Computed values

- bare W(110) surface, tetrakis(tert-butoxo)hafnium adsorbed on a full inhibitor layer of pyridine (bound by pyridine → C5H4N* + ½ H2; 4.7 per nm²), 1.48 nm² cell: rev-vdW-DF2//r2SCAN+rVV10 (remark: not checked against measurements) molecular ΔE_ads (negative for binding) -0.79 eV
- bare Mo(110) surface, H2O adsorbed on a full inhibitor layer of butylphosphonic acid (bound by BuPO3H2 → PC4H10O3* + ½ H2; 5.9 per nm²), 1.54 nm² cell: r2SCAN+rVV10 (remark: this method missed its lab check on layers' densities and losses; includes a rearrangement of the surface) molecular ΔE_ads (negative for binding) -0.17 eV